Computed values

The reaction [C2H3O2]* + MoOF4 → F* + [C2H3O2]MoOF3* at a full inhibitor layer of acetic acid (bound by AcOH → C2H3O2* + ½ H2; 7.4 per nm²) on bare W(110) (1.48 nm² cell, gas at 10 Pa) was studied in transition-state theory on rev-vdW-DF2//r2SCAN+rVV10 (remark: not checked against measurements; a higher saddle may lie on the way; each molecule is taken to wait as the bound ion; from a constrained structure, not a true saddle; the adsorbed precursor is ionized, so this holds only at about one per cell; the product can fall back, so it assumes a further step that takes 1 s; with estimated vibrations), where its log10 of the net rate per site in s⁻¹, ignoring competing reactions (250 °C) equals -18.1, its log10 of the net rate per site in s⁻¹, ignoring competing reactions (400 °C) equals -17.1 and its log10 of the net rate per site in s⁻¹, ignoring competing reactions (550 °C) equals -16.5.